Calculated properties

Calculations on Zn+W co-substituted Hf0.5Zr0.5O2 with the tetragonal P42/nmc structure (cation-site fractions: 6.25% Zn, 6.25% W) (stress-free, Hf14Zr14Zn2W2O64 SQS supercell, one configuration) with hybrid DFT (HSE06) (remark: the same calculation in r2SCAN+rVV10 missed its lab check; the tetragonal cell is distorted, and is tetragonal only on average; the cell is held, and may deform if free; linear only in small fields; functionals disagree widely) yield a mean static permittivity (at fixed strain) of 29.9, a lowest principal static permittivity (at fixed strain) of 18.8, a middle principal static permittivity (at fixed strain) of 30.2 and a highest principal static permittivity (at fixed strain) of 40.7.
Calculations on the band of the Ga-N stretch of N bonded to two C and Ga (mixed with the motion of the slab's own bonds; skeletal bend at N bonded to two C and Ga; the lower in wavenumber of 2 such; one mode per cell) at the reacting site after the step SiMe3(NMe2) → SiMe3* + NMe2* on clean GaAs(110) (1.4 nm² supercell) with DFT (PBEsol) (remark: the product may have lower forms) yield a harmonic wavenumber of 316 cm-1.